Simulation summary

- PbRuO3 [P6_3mc, no. 186]: SG4 volume 14.6 Å³ per atom
- Mg3Sc2SiO8 [Cm], Bi substituting for Mg (site 1 of 3), 1 in 6: HSE06 calculated widest gap near the Fermi level 2.791 eV, calculated gap between filled and empty levels 1.516 eV, net spin moment of the cell 1 μB, largest spin moment on one atom 0.142 μB
- Pd2Al [Pnma, no. 62], Au_Al defect, 1 in 8: PBEsol substitution energy 2.41 eV
- sodium manganese pyrophosphate [P-1, no. 2], Mg_Na defect (5-fold site), 1 in 8: PBEsol (remark: doubtful: the moment doesn't fit the electron count, so bands are partly filled on this k-mesh) net spin moment of the cell 19.17 μB, largest spin moment on one atom 4.219 μB